First-principles data

cubic Fe2TaSc (space group Fm-3m) by r2SCAN+rVV10 => magnetic moment 0.00 μB/atom
Sr3VHO4 (space group Pmmm) by r2SCANh => magnetic moment 0.00 μB/atom
orthorhombic ZrOCN2 (space group Imm2) by rev-vdW-DF2 => magnetic moment 0.00 μB/atom
rhombohedral Fe2ZnO4 (space group R3m) by r2SCAN meta-GGA => magnetic moment 0.71 μB/atom
SrPt2Sb2 (space group P4/nmm) by r2SCAN+rVV10 => magnetic moment 0.00 μB/atom
tetragonal Th3Pb2O8 (space group I4/mmm) by r2SCAN meta-GGA => magnetic moment 0.00 μB/atom
orthorhombic Bi2CdBaLi2 (space group Amm2) by r2SCAN meta-GGA => magnetic moment 0.00 μB/atom
triclinic Si5N2S2Cl10 (space group P1) by r2SCAN+D4 => magnetic moment 0.00 μB/atom